RbCN (space group R3m)
functional: HSE06
density: 2.732 g/cm3
average nearest-neighbour interatomic distance: 1.792 Å
unit-cell edge length a: 5.617 Å
c-axis length: 7.442 Å
⟨d_NN⟩ (Rb site, 8-fold coordination): 3.266 Å
lab value: RbCN (Fm-3m): density = 2.3 g/cm³

CaFeIrGe2 (space group C2)
functional: r2SCAN
density: 8.172 g/cm3
average nearest-neighbour interatomic distance: 2.576 Å
unit-cell edge length a: 5.783 Å
b-axis lattice constant: 17.06 Å
c-axis length: 6.085 Å
interaxial angle β in the conventional cell: 118.3 °

PbSnCdSe3 (space group Imm2)
functional: r2SCAN
density: 6.994 g/cm3
average nearest-neighbour interatomic distance: 2.882 Å
unit-cell edge length a: 4.194 Å
b-axis lattice constant: 6.049 Å
c-axis length: 12.64 Å
⟨d_NN⟩ (Cd site, 6-fold coordination): 2.905 Å

BaSb3 (space group P21/c), at 4 GPa
functional: r2SCAN
remark: doubtful: the cell's symmetry or starting geometry may have kept it from a lower structure
density: 6.628 g/cm3
average nearest-neighbour interatomic distance: 3.004 Å
d_min(Ba–first shell): 3.485 Å
maximum first-shell Ba–neighbour separation r_max: 3.656 Å
volume strain ε_V: -15.76 %

Y2TiMoCSi2 (space group Cm), Cm order with 33% unlike pairs
functional: r2SCAN
density: 5.157 g/cm3
average nearest-neighbour interatomic distance: 2.309 Å
unit-cell edge length a: 11.14 Å
b-axis lattice constant: 11.58 Å
c-axis length: 7.154 Å
interaxial angle β in the conventional cell: 125.3 °

Zr5Ni2Rh (space group P-4m2)
functional: r2SCAN
density: 7.775 g/cm3
average nearest-neighbour interatomic distance: 2.652 Å
unit-cell edge length a: 5.296 Å
c-axis length: 5.150 Å
⟨d_NN⟩ (Rh site, 2-fold coordination): 2.575 Å

Ba2SrWSe6 (space group C2/m)
functional: HSE06
density: 5.598 g/cm3
average nearest-neighbour interatomic distance: 2.705 Å
unit-cell edge length a: 12.63 Å
b-axis lattice constant: 7.362 Å
c-axis length: 7.757 Å
interaxial angle β in the conventional cell: 123.0 °

CaVF5 (space group Immm)
functional: r2SCAN
remark: not the ground state
density: 2.957 g/cm3
average nearest-neighbour interatomic distance: 1.965 Å
unit-cell edge length a: 3.877 Å
b-axis lattice constant: 6.570 Å
c-axis length: 8.203 Å
⟨d_NN⟩ (V site, 6-fold coordination): 1.932 Å

Sn2Zn2SeTe3 (space group P3m1)
functional: rev-vdW-DF2
density: 4.947 g/cm3
average nearest-neighbour interatomic distance: 2.724 Å
unit-cell edge length a: 4.186 Å
c-axis length: 18.36 Å
⟨d_NN⟩ (Zn site, 3-fold coordination): 2.499 Å

Y6UO12 (space group R-3)
functional: PBEsol
density: 6.093 g/cm3
average nearest-neighbour interatomic distance: 2.158 Å
unit-cell edge length a: 9.880 Å
c-axis length: 9.319 Å
⟨d_NN⟩ (Y site, 7-fold coordination): 2.342 Å

Hg4ZnSe5 (space group R-3m)
functional: r2SCAN
density: 9.214 g/cm3
average nearest-neighbour interatomic distance: 2.811 Å
unit-cell edge length a: 3.994 Å
c-axis length: 49.41 Å
⟨d_NN⟩ (Hg site, 6-fold coordination): 2.868 Å

yttrium orthoferrite (space group Imma)
functional: r2SCAN
density: 5.591 g/cm3
average nearest-neighbour interatomic distance: 2.044 Å
unit-cell edge length a: 5.411 Å
b-axis lattice constant: 7.809 Å
c-axis length: 5.419 Å
shortest Fe–X distance (X any atom): 1.986 Å
lab value: YFeO3 (perovskite, Pnma): density = 5.667 g/cm³ (from unit-cell volume)

NiAgSn6 (space group P3)
functional: r2SCAN
density: 7.521 g/cm3
average nearest-neighbour interatomic distance: 2.609 Å
unit-cell edge length a: 6.433 Å
c-axis length: 16.24 Å

La4Al3InO12 (space group P-1)
functional: r2SCAN
density: 6.701 g/cm3
average nearest-neighbour interatomic distance: 2.006 Å
unit-cell edge length a: 5.459 Å
b-axis lattice constant: 5.493 Å
c-axis length: 7.797 Å
⟨d_NN⟩ (Al site, 6-fold coordination): 1.923 Å

MgCdO2 (space group P4/mmm)
functional: r2SCAN
density: 6.020 g/cm3
average nearest-neighbour interatomic distance: 2.266 Å
unit-cell edge length a: 3.205 Å
c-axis length: 4.532 Å
⟨d_NN⟩ (Mg site, 6-fold coordination): 2.266 Å

ScNiZnAl (space group F-43m)
functional: r2SCAN
density: 5.563 g/cm3
average nearest-neighbour interatomic distance: 2.668 Å
unit-cell edge length a: 6.163 Å
⟨d_NN⟩ (Ni site, 8-fold coordination): 2.668 Å

HgScAlSe2Te2 (space group C2)
functional: HSE06
density: 5.156 g/cm3
average nearest-neighbour interatomic distance: 2.543 Å
unit-cell edge length a: 8.384 Å
b-axis lattice constant: 12.06 Å
c-axis length: 6.044 Å
interaxial angle β in the conventional cell: 133.7 °

UCu2Si2 (space group P4/nmm)
functional: PBEsol
density: 9.204 g/cm3
average nearest-neighbour interatomic distance: 2.457 Å
unit-cell edge length a: 3.992 Å
c-axis length: 9.540 Å
Cu-site bond distance averaged over the first neighbor shell: 2.345 Å

Ir3Pd2 (space group I4/mmm)
functional: r2SCAN
density: 18.04 g/cm3
average nearest-neighbour interatomic distance: 2.704 Å
unit-cell edge length a: 2.736 Å
c-axis length: 19.42 Å
⟨d_NN⟩ (Pd site, 12-fold coordination): 2.754 Å

PbHgS2 (space group P4/mmm)
functional: r2SCAN
density: 7.918 g/cm3
average nearest-neighbour interatomic distance: 2.768 Å
unit-cell edge length a: 3.938 Å
c-axis length: 12.77 Å
⟨d_NN⟩ (S site, 10-fold coordination): 3.241 Å

Cu2Pd2In3Sn (space group Pmm2)
functional: r2SCAN
density: 9.169 g/cm3
average nearest-neighbour interatomic distance: 2.701 Å
unit-cell edge length a: 3.303 Å
b-axis lattice constant: 4.252 Å
c-axis length: 10.36 Å

BaZnIn (space group P63/mmc)
functional: r2SCAN
density: 5.679 g/cm3
average nearest-neighbour interatomic distance: 3.112 Å
unit-cell edge length a: 5.000 Å
c-axis length: 17.16 Å
shortest In–X distance (X any atom): 2.890 Å

Ti5WPt4 (space group P4/mmm)
functional: PBEsol
density: 13.01 g/cm3
average nearest-neighbour interatomic distance: 2.706 Å
unit-cell edge length a: 3.266 Å
c-axis length: 14.41 Å
⟨d_NN⟩ (Pt site, 8-fold coordination): 2.722 Å

TiVO4 (space group P-421m)
functional: PBEsol
density: 4.503 g/cm3
average nearest-neighbour interatomic distance: 1.899 Å

TiTaFeCo (space group F-43m), -1% biaxial strain in the (001) plane
functional: PBEsol
density: 10.85 g/cm3
average nearest-neighbour interatomic distance: 2.576 Å
d_min(Ti–first shell): 2.576 Å
maximum first-shell Ti–neighbour separation r_max: 2.576 Å
out-of-plane strain normal to (001): 1.036 %

Mn3Pd3Pt2Ni2 (space group P4mm)
functional: PBEsol
density: 12.23 g/cm3
average nearest-neighbour interatomic distance: 2.580 Å
unit-cell edge length a: 2.805 Å
c-axis length: 17.11 Å
Pd-site bond distance averaged over the first neighbor shell: 2.769 Å

Pt7Ge4 (space group Imm2)
functional: r2SCAN
density: 15.36 g/cm3
average nearest-neighbour interatomic distance: 2.493 Å
unit-cell edge length a: 3.651 Å
b-axis lattice constant: 14.70 Å
c-axis length: 6.674 Å
Pt-site bond distance averaged over the first neighbor shell: 2.933 Å

LaMnSb2 (space group P4/nmm)
functional: r2SCAN
density: 6.794 g/cm3
average nearest-neighbour interatomic distance: 2.997 Å
unit-cell edge length a: 4.398 Å
c-axis length: 11.05 Å
⟨d_NN⟩ (La site, 12-fold coordination): 3.485 Å

ZnScAlTe4 (space group I-4)
functional: r2SCAN
density: 4.562 g/cm3
average nearest-neighbour interatomic distance: 2.662 Å
unit-cell edge length a: 6.310 Å
c-axis length: 11.84 Å
⟨d_NN⟩ (Sc site, 4-fold coordination): 2.806 Å

Cu2GaAlS4 (space group C2)
functional: HSE06
density: 3.892 g/cm3
average nearest-neighbour interatomic distance: 2.282 Å

Ru4Co2PtNi (space group Amm2)
functional: r2SCAN
density: 12.54 g/cm3
average nearest-neighbour interatomic distance: 2.561 Å
unit-cell edge length a: 4.228 Å
b-axis lattice constant: 5.323 Å
c-axis length: 9.134 Å
⟨d_NN⟩ (Pt site, 12-fold coordination): 2.643 Å

Ta3Nb4 (space group R3m)
functional: r2SCAN
density: 12.03 g/cm3
average nearest-neighbour interatomic distance: 2.836 Å
unit-cell edge length a: 4.678 Å
c-axis length: 19.98 Å
Nb-site bond distance averaged over the first neighbor shell: 2.931 Å